{"compound": "Hf3ZrSb2", "space_group": "C2/m", "method": "optB88-vdW", "remark": "doubtful: it includes the strain energy of another functional's geometry", "energy of mixing ΔE_mix (reference states: Zr₂Sb and Hf₂Sb, both in space group I4/mmm) [meV/atom]": 13.22}